{"compound": "Sr2PbF6", "space_group": "Immm", "method": "DFT-r2SCAN", "bulk modulus [GPa]": 76}
{"compound": "Fe5Pt4Ni7", "space_group": "Pmmm", "method": "MACE-MPA-0 (machine-learned potential)", "bulk modulus [GPa]": 203}
{"compound": "RuCo2Cu", "space_group": "I-4m2", "method": "DFT-PBEsol", "remark": "doubtful", "bulk modulus [GPa]": 234}
{"compound": "Ti2Os3RuSi2", "space_group": "Pn-3m", "method": "PET-OMAD-S (machine-learned potential)", "bulk modulus [GPa]": 262}
{"compound": "Ba6O5F", "space_group": "C2/m", "method": "SevenNet-0 (machine-learned potential)", "bulk modulus [GPa]": 57}
{"compound": "AgHg2AlTe4", "space_group": "I-42m", "method": "DFT (LDA)", "bulk modulus [GPa]": 54}
{"compound": "Ta2RuNiSn2", "space_group": "I-42d", "method": "DFT-r2SCAN", "bulk modulus [GPa]": 172}
{"compound": "RbInP", "space_group": "C2/m", "method": "MACE-MPA-0 (machine-learned potential)", "bulk modulus [GPa]": 24}
{"compound": "LaRhGa4Si2", "space_group": "P4/mmm", "method": "DFT-r2SCAN", "bulk modulus [GPa]": 100}
{"compound": "ZrFe2Al", "space_group": "Immm", "method": "DFT-PBEsol", "bulk modulus [GPa]": 178}
{"compound": "LaNiCuSi2", "space_group": "P4/nmm", "method": "PET-OMat-S (machine-learned potential)", "bulk modulus [GPa]": 113}
{"compound": "RbAgGaF6", "space_group": "C2", "method": "DFT-PBEsol", "bulk modulus [GPa]": 29}